Crystal & Space group & Case & Functional & Remark & Result \\
\hline
amorphous In-Ga oxide (In:Ga = 1:2) & - & In atom (with a share of the trapped electrons; neighbours O at 2.21, 2.32 and 2.37 Å; H at 2.26 Å; nearest metal Ga at 3.14 Å; 2.02 Å from the defect) at an O vacancy holding one H (charge -1; as H on metal; the missing O was bonded to 1 In and 3 Ga; nearest metals In at 2.0 Å, Ga at 2.1 Å, Ga at 2.2 Å, Ga at 2.4 Å and Ga at 3.2 Å) & LAK on r²SCAN geometries & such values missed their lab check, which had only other elements; a learned potential made the glass; metals trap two of the electrons, and in HSE06 such forms are almost never as stable as charge +1 & indium-115 quadrupolar coupling C_Q -270 MHz; asymmetry η$_{Q}$ of the quadrupole coupling tensor 0.39 \\
otherwise H-passivated Si(001)-(2×1) surface & - & band of the rock of SiH2 bonded to Cl and Ge (one mode per cell) at the reacting site after the step SiH2Cl2(g) → SiH2Cl* + Cl* (at neighbouring atoms of two dimers in one row (bare Ge and bare Ge)), 2.4 nm² surface cell & rev-vdW-DF2 & not checked against measurements; the product may have lower forms & IR band intensity per simulation cell (electric field along the surface normal) 2.1 km/mol \\
AlH(hfac)(ads) on Ru(0001) & - & hfac: hexafluoroacetylacetonate & rev-vdW-DF2 & - & closest Al(ads)–Ru(surf) contact 2.45 angstrom; closest H(ads)–Ru(surf) contact 1.76 angstrom; closest C(ads)–Ru(surf) contact 2.17 angstrom; closest O(ads)–Ru(surf) contact 2.17 angstrom; r(Al–H) within the adsorbate 1.80 angstrom; longest Al–O bond in the adsorbed species 1.81 angstrom \\
InGaZnO4 & P2/m & Hf on In's site next to interstitial F, Ga and Zn ordered in rows, charge 0, on the In site with 6 O at 2.17 to 2.23 Å & r²SCAN & - & net Bader charge of one indium atom located 5.0 Å from the centre of the defect 1.94 e \\